Calculated properties

Task: estimate the LDA result for cubic ZrO (remark: doubtful: it includes the strain energy of another functional's geometry).
Answer: heat of formation -2.80 eV atom⁻¹

Q: What does WC give for a nanosheet of MoSSe?
A: The CBM depth below vacuum is 4.00 eV.